{"compound": "bare W(110) against amorphous Si₃N₄ having 4.3 NH₂ and 4.3 NH sites per nm²", "system": "initial uptake of HfCl4 after the inhibitor benzotriazole (100 Pa; a layer with a one-molecule gap in each cell wherever it stays), precursor at 10 Pa", "method": "transition-state theory on optB88-vdW//r2SCAN+rVV10 (no better than guessing on published processes)", "remark": "r2SCAN+rVV10 missed its lab check on sticking probabilities; first steps on ideal surfaces, not a film's selectivity; one patch of a glass that a learned potential made; the limits are for a further step that takes 1 s or no time; the slab has a lower form; this approach missed its lab check on selectivity; uptake on Si3N4 is rough; uptake on W(110) may be too high", "log10 uptake-rate ratio, W(110) over Si₃N₄, at 150 °C (lower bound)": 0.0, "log10 uptake-rate ratio, W(110) over Si₃N₄, at 250 °C (lower bound)": 0.3, "log10 uptake-rate ratio, W(110) over Si₃N₄, at 350 °C (lower bound)": 0.9, "upper end of the range of log10(rate on W(110) / rate on Si₃N₄) for uptake at 150 °C": 4.5, "upper end of the range of log10(rate on W(110) / rate on Si₃N₄) for uptake at 250 °C": 4.3, "upper end of the range of log10(rate on W(110) / rate on Si₃N₄) for uptake at 350 °C": 4.3}